1. ordered Sn0.5Si0.125Ge0.375 (P3m1, No. 156), point defect B_Si, +3% biaxial strain in the (0001) plane (indexed on the ordered cell), 1 in 4: DFT-r2SCAN electronic density of states near the Fermi level (within about 0.4 eV) 0.131 states/eV per atom
2. TiTa2C3 (P-3m1, No. 164), point defect B_C (next to 3 Ta and 3 Ti), substitution level 1/12: DFT-PBE electronic density of states near the Fermi level (within about 0.4 eV) 0.311 states/eV per atom
3. Si2CGe (Pmm2, No. 25), point defect P_Si (next to 4 Ge), x_P = 12.5%: DFT-PBEsol electronic density of states near the Fermi level (within about 0.4 eV) 0.211 states/eV per atom
4. hcp Re (P63/mmc), Fe substituting for Re, 1 in 36: DFT-r2SCAN electronic density of states near the Fermi level (within about 0.4 eV) 0.786 states/eV per atom
5. NbZrHf4N6 (P3m1, No. 156): DFT-r2SCAN electronic density of states near the Fermi level (within about 0.4 eV) 0.294 states/eV per atom
6. Ti6HfN7 (I4/mmm, No. 139), point defect S_N (site 3 of 4), x_S = 14.3%: r2SCAN+rVV10 electronic density of states near the Fermi level (within about 0.4 eV) 0.368 states/eV per atom
7. CeLaRu4 (F-43m), Ba substituting for Ce, 1 in 4: DFT-PBEsol electronic density of states near the Fermi level (within about 0.4 eV) 1.420 states/eV per atom
8. HfPt2Se2S3Te (Cm): r2SCAN+rVV10 (remark: doubtful) electronic density of states near the Fermi level (within about 0.4 eV) 0.152 states/eV per atom
9. Ga12Al2Li21 (P1, No. 1), intermediate pair configuration: DFT-PBEsol electronic density of states near the Fermi level (within about 0.4 eV) 0.181 states/eV per atom, E_int of the pair (< 0 for attraction) -0.003 eV
10. Ga5CoY (P4/mmm, No. 123): DFT-r2SCAN electronic density of states near the Fermi level (within about 0.4 eV) 0.292 states/eV per atom
11. CGe2Si5 (R3m, No. 160), point defect Ga_Ge (site 2 of 2), substitution level 1/8: DFT-PBE electronic density of states near the Fermi level (within about 0.4 eV) 0.126 states/eV per atom
12. Bi2ZnAlCu12 (P-6m2, No. 187), point defect Pb_Bi, x_Pb = 25%: DFT-PBE electronic density of states near the Fermi level (within about 0.4 eV) 0.298 states/eV per atom
13. AlIr2Si2 (P-3m1, No. 164): DFT-PBEsol electronic density of states near the Fermi level (within about 0.4 eV) 0.224 states/eV per atom
14. Cu2SeTe (Pmm2), Ga substituting for Cu (8-fold site), 1 in 16: PBE+D3(BJ) electronic density of states near the Fermi level (within about 0.4 eV) 0.383 states/eV per atom
15. IrO2 (P42/mnm), under +0.75% of biaxial strain in the (001) plane: DFT-PBE electronic density of states near the Fermi level (within about 0.4 eV) 0.478 states/eV per atom
16. WGeSi (I4mm, No. 107), neutral point defect Si_Ge, supercell size: 27 atoms: DFT-PBEsol electronic density of states near the Fermi level (within about 0.4 eV) 0.194 states/eV per atom
17. TiSe2, Zr substituting for Ti in a sheet, 1 in 12: DFT-PBE electronic density of states near the Fermi level (within about 0.4 eV) 0.257 states/eV per atom
18. ZrTiCN (R3m, No. 160), point defect Ge_C (next to 3 Ti and 3 Zr), substitution level 1/8: rev-vdW-DF2 electronic density of states near the Fermi level (within about 0.4 eV) 0.361 states/eV per atom
19. orthorhombic palladium monogermanide, (0 1 0) surface plane, 7.1-Å-thick slab: DFT-PBEsol electronic density of states near the Fermi level (within about 0.4 eV) 0.427 states/eV per atom
20. NiCo2Si6 (P-3m1, No. 164), neutral point defect Ni_Si (next to 1 Co and 3 Ni), supercell size: 36 atoms: DFT-PBEsol electronic density of states near the Fermi level (within about 0.4 eV) 0.359 states/eV per atom
21. NiPdSi2 (P21/m, No. 11), point defect As_Si (6-fold site), substitution level 1/16: DFT-r2SCAN electronic density of states near the Fermi level (within about 0.4 eV) 0.320 states/eV per atom
22. Pt2ZrSe6 (P-3m1, No. 164), point defect As_Se (site 2 of 3), substitution level 1/24: r2SCAN+D3(BJ) electronic density of states near the Fermi level (within about 0.4 eV) 0.184 states/eV per atom
23. ordered Sn0.375Ge0.625 (Amm2, No. 38), neutral point defect Cu_i, supercell size: 32 atoms: RPBE electronic density of states near the Fermi level (within about 0.4 eV) 0.132 states/eV per atom
24. Ag2Y (I4/mmm, No. 139), point defect Ta_Y, substitution level 1/9: DFT-PBE electronic density of states near the Fermi level (within about 0.4 eV) 0.405 states/eV per atom